First-principles data

We ran r2SCAN+rVV10 on the band of the torsion of OH bonded to Si (one mode per cell) at the reacting site before the step Hf-O-H* + HfCl4 → Hf-O-HfCl3* + HCl (earlier: HfCl4 binds at O-H and loses Cl as HCl, then H2O replaces the grafted group's Cl with OH, releasing HCl (three times)) on α-cristobalite SiO2(101) surface with 4.9 single silanol groups per nm² (cell area 1.6 nm²) and found that its contribution of the assigned motion to the band is 76 %.